{"compound": "an isolated pair of neutral Ge and In atoms", "system": "lowest electronic state found, relative to the separate atoms", "method": "scalar-relativistic r2SCAN", "remark": "not checked against measurements; the basis may hold a barely bound electron too tightly", "energy relative to the separated atoms at R = 0.45 Å [eV]": 3227.0}
{"compound": "neutral Ir atom interacting with a second neutral Ir atom in vacuum", "system": "lowest electronic state found, relative to the separate atoms", "method": "scalar-relativistic Hartree-Fock", "remark": "not checked against measurements", "energy relative to the separated atoms at R = 1 Å [eV]": 311.0}
{"compound": "an isolated pair of neutral Te and Cs atoms", "system": "lowest electronic state found, relative to the separate atoms", "method": "scalar-relativistic MP2", "remark": "not checked against measurements", "energy relative to the separated atoms at R = 1.4 Å [eV]": 78.44, "energy relative to the separated atoms at R = 1.5 Å [eV]": 55.41, "energy relative to the separated atoms at R = 1.6 Å [eV]": 39.04, "energy relative to the separated atoms at R = 1.8 Å [eV]": 19.34, "energy relative to the separated atoms at R = 2 Å [eV]": 9.242, "energy relative to the separated atoms at R = 2.2 Å [eV]": 3.707}
{"compound": "free pair of neutral copper and antimony atoms", "system": "lowest electronic state found, relative to the separate atoms", "method": "scalar-relativistic Hartree-Fock", "remark": "not checked against measurements", "energy relative to the separated atoms at R = 0.3 Å [eV]": 9129.9, "energy relative to the separated atoms at R = 0.35 Å [eV]": 6130.8, "energy relative to the separated atoms at R = 0.4 Å [eV]": 4299.0, "energy relative to the separated atoms at R = 0.45 Å [eV]": 3076.0, "energy relative to the separated atoms at R = 0.5 Å [eV]": 2188.0, "energy relative to the separated atoms at R = 0.6 Å [eV]": 1174.6}
{"compound": "an isolated pair of neutral Kr and Os atoms", "system": "lowest electronic state found, relative to the separate atoms", "method": "scalar-relativistic LDA", "remark": "not checked against measurements", "energy relative to the separated atoms at R = 0.35 Å [eV]": 9290.9, "energy relative to the separated atoms at R = 0.4 Å [eV]": 6377.2, "energy relative to the separated atoms at R = 0.45 Å [eV]": 4497.1, "energy relative to the separated atoms at R = 0.5 Å [eV]": 3202.4, "energy relative to the separated atoms at R = 0.6 Å [eV]": 1678.8, "energy relative to the separated atoms at R = 0.7 Å [eV]": 951.1}
{"compound": "free pair of neutral rubidium and barium atoms", "system": "lowest electronic state found, relative to the separate atoms", "method": "scalar-relativistic MP2", "remark": "not checked against measurements; less sure, as one determinant describes the pair poorly", "energy relative to the separated atoms at R = 0.5 Å [eV]": 2922.0}
{"compound": "free pair of neutral gallium and technetium atoms", "system": "lowest electronic state found, relative to the separate atoms", "method": "scalar-relativistic MP2", "remark": "not checked against measurements", "energy relative to the separated atoms at R = 2.2 Å [eV]": -0.647}
{"compound": "free pair of neutral xenon and rhenium atoms", "system": "lowest electronic state found, relative to the separate atoms", "method": "scalar-relativistic PBE0", "remark": "not checked against measurements", "energy relative to the separated atoms at R = 0.4 Å [eV]": 8615.6, "energy relative to the separated atoms at R = 0.45 Å [eV]": 5973.9, "energy relative to the separated atoms at R = 0.5 Å [eV]": 4289.3, "energy relative to the separated atoms at R = 0.6 Å [eV]": 2373.8, "energy relative to the separated atoms at R = 0.7 Å [eV]": 1370.1, "energy relative to the separated atoms at R = 0.8 Å [eV]": 816.4}
{"compound": "free pair of neutral sulfur and chlorine atoms", "system": "lowest electronic state found, relative to the separate atoms", "method": "scalar-relativistic Hartree-Fock", "remark": "not checked against measurements", "energy relative to the separated atoms at R = 1.6 Å [eV]": 1.835, "energy relative to the separated atoms at R = 1.8 Å [eV]": -0.745}
{"compound": "free pair of neutral tellurium and rhenium atoms", "system": "lowest electronic state found, relative to the separate atoms", "method": "scalar-relativistic PBE0", "remark": "not checked against measurements; lacks spin-orbit coupling, which matters here", "energy relative to the separated atoms at R = 1.8 Å [eV]": 7.590, "energy relative to the separated atoms at R = 2 Å [eV]": 0.897, "energy relative to the separated atoms at R = 2.2 Å [eV]": -1.915, "energy relative to the separated atoms at R = 2.4 Å [eV]": -2.738}
{"compound": "an isolated pair of neutral He and Ag atoms", "system": "lowest electronic state found, relative to the separate atoms", "method": "scalar-relativistic ωB97M-V", "remark": "not checked against measurements", "energy relative to the separated atoms at R = 2.2 Å [eV]": 0.270, "energy relative to the separated atoms at R = 2.4 Å [eV]": 0.160, "energy relative to the separated atoms at R = 2.6 Å [eV]": 0.095, "energy relative to the separated atoms at R = 2.8 Å [eV]": 0.056}
{"compound": "free pair of neutral potassium and vanadium atoms", "system": "lowest electronic state found, relative to the separate atoms", "method": "scalar-relativistic PBE0", "remark": "not checked against measurements", "energy relative to the separated atoms at R = 0.2 Å [eV]": 8400.9, "energy relative to the separated atoms at R = 0.25 Å [eV]": 5322.8, "energy relative to the separated atoms at R = 0.3 Å [eV]": 3494.4, "energy relative to the separated atoms at R = 0.35 Å [eV]": 2384.0, "energy relative to the separated atoms at R = 0.4 Å [eV]": 1669.7, "energy relative to the separated atoms at R = 0.45 Å [eV]": 1202.9}